Simulation summary

gas-phase reaction Si(allyl)Me3 → SiMe3 + allyl by ωB97M(2)//PBE0-D3(BJ) (remark: not checked against measurements) → bond dissociation enthalpy at 298 K 327.1 kJ/mol